Computed values

formula & space group & case & method & result \\
\hline
Sn$_4$AgIr$_3$Sr$_2$ & No. 115 & neutral iridium on the tin site (site 2 of 3), 30-atom cell & HISS & density of states within about 0.4 eV of the Fermi level 0.481 states/eV per atom \\
SnIn$_3$Cu$_8$ & No. 8 & neutral nitrogen interstitial, 36-atom cell & HSE06 & density of states within about 0.4 eV of the Fermi level 0.204 states/eV per atom \\
Sc4Ru7Ge6 & Im-3m & - & r2SCAN+SOC & density of states within about 0.4 eV of the Fermi level 0.706 states/eV per atom \\
Hf$_2$Ti$_5$C$_2$N$_5$ & No. 2 & - & r2SCAN+SOC & density of states within about 0.4 eV of the Fermi level 0.312 states/eV per atom \\
Fe$_4$VTi$_3$ & No. 123 & manganese-for-iron substitution (8-fold site), 1 in 16 & PBEsol & density of states within about 0.4 eV of the Fermi level 0.771 states/eV per atom; spin polarisation near the Fermi level 18.80 %; net spin moment of the cell 1.798 μB; largest spin moment on one atom 0.424 μB \\
BiZnTi$_6$ & No. 200 & - & rVV10 & density of states within about 0.4 eV of the Fermi level 1.427 states/eV per atom \\
Ti2AlC MAX phase & P63/mmc & Nb substituting for Ti, 1 in 16 & r2SCAN & density of states within about 0.4 eV of the Fermi level 0.368 states/eV per atom \\
Bi$_6$Sb$_4$SeS & No. 12 & - & PBEsol & density of states within about 0.4 eV of the Fermi level 0.463 states/eV per atom; shear modulus (Hill average) 14.92 GPa; Young's modulus (Hill average) 41.34 GPa; highest zone-centre vibration of the computed cell 147.3 cm⁻¹; Poisson's ratio (Hill average) 0.386; longitudinal speed of sound in a polycrystal 3.035 km/s \\
AlTa$_2$ & No. 141 & - & TM & density of states within about 0.4 eV of the Fermi level 0.512 states/eV per atom \\
SnSi7C2Ge6 & Imm2 & neutral O interstitial, 32-atom cell & r2SCAN & density of states within about 0.4 eV of the Fermi level 0.147 states/eV per atom \\
Sn$_2$Ag$_3$Ni$_3$ & No. 25 & - & HSE06 & density of states within about 0.4 eV of the Fermi level 0.395 states/eV per atom \\
Ta$_3$HfC$_4$ & No. 65 & neutral tantalum vacancy (site 2 of 2), 32-atom cell & r2SCAN & density of states within about 0.4 eV of the Fermi level 0.228 states/eV per atom \\